- Si0.5Ge0.5(100)-(2×1), with one H on each dimer atom, recoil ejection of SiH from the surface, kick along the outward normal to the group SiH as a whole, which has 2 Si-Ge and 1 Si-Si bonds to the surface and whose Si lies 1.50 Å below the highest atom, 1.22 nm² cell at 0 K: r²SCAN (remark: Bader's method divides the host's own bonds unreliably) initial Bader charge of the Si recoil atom 0.81 e, average Bader charge on the bonded Ge neighbours prior to recoil 0.04 e, average Bader charge on the bonded Si neighbours prior to recoil 0.11 e